BEEF-vdW on rescaled rev-vdW-DF2 geometries run on I substituted for one Mo atom 0.1 Å beneath the Mo/Si-terminated tetragonal MoSi2(110) surface, I relaxes off the site (remark: the same calculation in rev-vdW-DF2 missed its lab check on pure metals; metastable, as the impurity lies lower away from the site) finished: incorporation energy of I in place of Mo (I supplied by gaseous HI minus ½ H2, displaced atom going to crystalline Mo) = 0.52 eV, segregation energy ΔE_seg referenced to a like site 4.6 Å beneath the surface (negative values favour this site) = -7.76 eV
BEEF-vdW on rescaled rev-vdW-DF2 geometries run on one Zn atom filling a single Al vacancy 4.2 Å beneath the Al/Ni-terminated (110) facet of NiAl (remark: the same calculation in rev-vdW-DF2 missed its lab check on pure metals) finished: formation energy of substitutional Zn on the Al site (referenced to the elemental solids) = 0.79 eV